Calculated properties

| crystal | symmetry | system | theory | ⁶⁹Ga nuclear quadrupole coupling eQV_zz/h [MHz] | spin-up minus spin-down electron count in the atom's Voronoi cell [electrons] |
|---|---|---|---|---|---|
| wurtzite GaN | P63mc | Al on Ga's site next to Zn on Ga's site, charge 0, spin 1/2, about C1 symmetry, nucleus: Ga with 4 N at 1.93 to 1.96 Å, 1.95 Å from the atom with the most spin, the 2nd highest in isotropic coupling's size of 3 such | DD-PBE0 on HSE06 geometries | 12.3 | -0.005 |
| β-Ga2O3 | - | Mg(Ga)–Sn(Ga) complex, charge +1, spin 1/2, on the Ga site with 6 O at a mean 2.00 Å and the Ga site with 6 O at a mean 2.00 Å, about C1 symmetry, nucleus: Ga with 6 O at 1.93 to 2.09 Å, 2.09 Å from the atom with the most spin | r2SCAN on HSE06 geometries | 16.0 | -0.006 |